DFT results

| Formula | Space group | System | Method | Work function [eV] |
|---|---|---|---|---|
| YTh4N5 | No. 166 | (10-14) facet | r2SCAN | 2.2 |